Calculated properties

amorphous In-Zn mixed oxide with a molar In-to-Zn ratio of 5:1, O atom (bonded to 3 In at 2.02 to 2.12 Å), pristine structure from quench run 7 | HSE06 on r²SCAN geometries (remark: such values missed their lab check; a learned potential made the glass) | ¹⁷O NMR quadrupolar coupling parameter C_Q 4.99 MHz
melt-quenched amorphous InGaZnO4 (quench rate 3 K/ps), O atom (bonded to 2 In, 1 Ga and 1 Zn; 3.85 Å from the defect) at an O vacancy with one H 2.4 Å away (charge -1; as H on metal; the missing O was bonded to 2 Ga and 1 Zn; the metals nearest to the vacant site are Zn at 1.4 Å, Ga at 1.4 Å, Ga at 2.0 Å, Zn at 3.4 Å and Zn at 3.7 Å) | LAK on r²SCAN geometries (remark: such values missed their lab check; a learned potential made the glass; it may ionize in a larger cell; metals trap two of the electrons, and in HSE06 such forms are almost never as stable as charge +1) | ¹⁷O NMR quadrupolar coupling parameter C_Q 1.55 MHz
a-InGaZnO (In:Ga:Zn = 2:3:1), O atom (bonded to 2 In and 2 Zn; 2.98 Å from the defect) at interstitial H (charge +1; as a hydroxyl; nearest metals Ga at 2.6 Å, In at 2.7 Å, In at 2.7 Å, Zn at 3.2 Å and Ga at 3.2 Å) | r²SCAN (remark: such values missed their lab check; a learned potential made the glass; includes a lasting rearrangement of the glass) | ¹⁷O NMR quadrupolar coupling parameter C_Q -1.78 MHz | quadrupole asymmetry parameter η 0.49
a-InGaZnO (In:Ga:Zn = 3:2:1), O atom (bonded to 1 In, 1 Ga and 1 Zn; 3.15 Å from the defect) at an O vacancy with one H 2.9 Å away (charge -1; as H on metal; the missing O was bonded to 1 In, 1 Ga and 2 Zn; the metals nearest to the vacant site are Ga at 1.7 Å, In at 1.9 Å, Zn at 2.2 Å, Zn at 2.3 Å and In at 3.6 Å) | r²SCAN (remark: such values missed their lab check; a learned potential made the glass; it may ionize in a larger cell; metals trap two of the electrons, and in HSE06 such forms are almost never as stable as charge +1) | ¹⁷O NMR quadrupolar coupling parameter C_Q 4.70 MHz | quadrupole asymmetry parameter η 0.87
amorphous Ga-Zn oxide (Ga:Zn = 2:1), O atom (bonded to 2 Ga and 1 Zn; 3.43 Å from the defect) at interstitial H (charge +1; as a hydroxyl; nearest metals Ga at 2.4 Å, Zn at 2.4 Å, Ga at 2.6 Å, Ga at 3.1 Å and Ga at 3.3 Å) | HSE06 on r²SCAN geometries (remark: such values missed their lab check; a learned potential made the glass) | ¹⁷O NMR quadrupolar coupling parameter C_Q 5.45 MHz
a-InGaZnO (In:Ga:Zn = 1:4:1), O atom (bonded to 1 In, 1 Ga and 1 Zn; 3.89 Å from the defect) at an O vacancy holding one H (charge -1; as H on metal; the missing O was bonded to 1 In, 1 Ga and 2 Zn; nearest metals Zn at 1.9 Å, Zn at 2.0 Å, Ga at 2.2 Å, In at 2.2 Å and Ga at 3.4 Å) | LAK on r²SCAN geometries (remark: such values missed their lab check; a learned potential made the glass; metals trap two of the electrons, and in HSE06 such forms are almost never as stable as charge +1; includes a lasting rearrangement of the glass) | ¹⁷O NMR quadrupolar coupling parameter C_Q 5.18 MHz
amorphous Ga-Zn mixed oxide with a molar Ga-to-Zn ratio of 1:5, O atom (bonded to 1 Ga and 3 Zn; 2.80 Å from the defect) at an O vacancy with one H 2.4 Å away (charge -1; as H on metal; the missing O was bonded to 4 Zn; the metals nearest to the vacant site are Zn at 1.6 Å, Zn at 1.6 Å, Zn at 1.8 Å, Zn at 2.3 Å and Zn at 3.2 Å) | HSE06 on r²SCAN geometries (remark: such values missed their lab check; a learned potential made the glass; the structure isn't a minimum in HSE06; it may ionize in a larger cell; metals trap two of the electrons, and in HSE06 such forms are almost never as stable as charge +1; the sign means little, as η is near 1) | ¹⁷O NMR quadrupolar coupling parameter C_Q -2.75 MHz
amorphous Ga-Zn mixed oxide with a molar Ga-to-Zn ratio of 5:1, O atom (bonded to 2 Ga and 1 Zn; 3.10 Å from the defect) at interstitial H (charge -1; as H on metal; nearest metals Ga at 1.6 Å, Zn at 2.2 Å, Zn at 2.8 Å, Ga at 2.9 Å and Ga at 3.0 Å) | LAK on r²SCAN geometries (remark: such values missed their lab check; a learned potential made the glass; usually not the lowest form at this charge) | ¹⁷O NMR quadrupolar coupling parameter C_Q 5.46 MHz
amorphous Ga-Zn mixed oxide with a molar Ga-to-Zn ratio of 1:2, O atom (bonded to 1 Ga and 3 Zn; 2.93 Å from the defect) at an O vacancy holding one H (charge -1; as H on metal; the missing O was bonded to 1 Ga and 2 Zn; nearest metals Zn at 1.4 Å, Ga at 1.6 Å, Zn at 2.3 Å, Zn at 3.2 Å and Zn at 3.3 Å) | HSE06 on r²SCAN geometries (remark: such values missed their lab check; a learned potential made the glass; metals trap two of the electrons, and in HSE06 such forms are almost never as stable as charge +1) | ¹⁷O NMR quadrupolar coupling parameter C_Q -2.74 MHz
amorphous In-Zn mixed oxide with a molar In-to-Zn ratio of 1:1, O atom (bonded to 3 In; 3.69 Å from the defect) at interstitial H (charge -1; as H on metal; nearest metals In at 1.8 Å, In at 2.7 Å, Zn at 2.9 Å, In at 2.9 Å and Zn at 3.5 Å) | HSE06 on r²SCAN geometries (remark: such values missed their lab check; a learned potential made the glass; the structure isn't a minimum in HSE06; usually not the lowest form at this charge) | ¹⁷O NMR quadrupolar coupling parameter C_Q 6.00 MHz
a-InGaZnO (In:Ga:Zn = 1:3:6), O atom (bonded to 1 In and 3 Zn; 3.18 Å from the defect) at interstitial H (charge -1; as a hydroxyl; nearest metals Zn at 2.3 Å, Zn at 2.3 Å, Zn at 2.6 Å, Zn at 2.7 Å and In at 2.8 Å) | LAK on r²SCAN geometries (remark: such values missed their lab check; a learned potential made the glass; metals trap two of the electrons, and in HSE06 such forms are almost never as stable as charge +1) | ¹⁷O NMR quadrupolar coupling parameter C_Q 2.10 MHz
In2O3 (amorphous), O atom (bonded to 3 In; 3.49 Å from the defect) at interstitial H (charge +1; as a hydroxyl; nearest metals In at 2.7 Å, In at 2.7 Å, In at 2.7 Å, In at 3.2 Å and In at 3.8 Å) | r²SCAN (remark: such values missed their lab check; a learned potential made the glass; the structure isn't a minimum in HSE06) | ¹⁷O NMR quadrupolar coupling parameter C_Q 6.36 MHz | quadrupole asymmetry parameter η 0.18
amorphous In-Ga mixed oxide with a molar In-to-Ga ratio of 1:5, O atom (bonded to 1 In and 2 Ga at 1.86 to 2.18 Å), pristine structure from quench run 8 | HSE06 on r²SCAN geometries (remark: such values missed their lab check; a learned potential made the glass) | ¹⁷O NMR quadrupolar coupling parameter C_Q 6.20 MHz
amorphous In-Ga mixed oxide with a molar In-to-Ga ratio of 2:1, O atom (bonded to 3 In; to 2 In and 1 Ga without the defect; 3.82 Å from the defect) at an O vacancy holding one H (charge -1; as H on metal; the missing O was bonded to 2 In and 2 Ga; nearest metals In at 1.6 Å, In at 2.0 Å, Ga at 2.2 Å, Ga at 3.0 Å and Ga at 3.3 Å) | HSE06 on r²SCAN geometries (remark: such values missed their lab check; a learned potential made the glass; it may ionize in a larger cell; metals trap two of the electrons, and in HSE06 such forms are almost never as stable as charge +1; includes a lasting rearrangement of the glass) | ¹⁷O NMR quadrupolar coupling parameter C_Q -3.00 MHz
amorphous In-Zn mixed oxide with a molar In-to-Zn ratio of 2:1, O atom (bonded to 1 In and 3 Zn; 2.97 Å from the defect) at interstitial H (charge -1; as H on metal; nearest metals Zn at 1.7 Å, In at 1.9 Å, In at 2.7 Å, In at 3.1 Å and In at 3.2 Å) | LAK on r²SCAN geometries (remark: such values missed their lab check; a learned potential made the glass; usually not the lowest form at this charge; the sign means little, as η is near 1) | ¹⁷O NMR quadrupolar coupling parameter C_Q -2.51 MHz
amorphous Ga-Zn mixed oxide with a molar Ga-to-Zn ratio of 1:1, O atom (bonded to 2 Ga and 1 Zn; 3.19 Å from the defect) at an O vacancy (charge +2; the missing O was bonded to 2 Ga and 1 Zn; nearest metals Ga at 2.0 Å, Ga at 2.4 Å, Zn at 2.7 Å, Ga at 3.5 Å and Ga at 3.7 Å) | HSE06 on r²SCAN geometries (remark: such values missed their lab check; a learned potential made the glass) | ¹⁷O NMR quadrupolar coupling parameter C_Q 6.31 MHz